DFT results

When Cd₄LaY (#216) is calculated with WC, the V/N is 23.9 Å^3/atom.